DFT results

niobium(V) oxide (Pmmn)
functional: r²SCAN+rVV10
calculated band gap: 2.71 eV
expt.: Nb2O5 (U3O8 type): band gap 3.3 eV

BeGaAsTe (R3m)
functional: G0W0 with spin-orbit coupling
calculated band gap: 1.79 eV

GdAg$_{8}$Cd$_{3}$InSn$_{3}$Te$_{12}$S$_{4}$ (Pm)
functional: HSE06
calculated band gap: 0.67 eV

Pd$_{3}$Se$_{4}$ (Fd$\bar{3}$m)
functional: HSE06
calculated band gap: 0.00 eV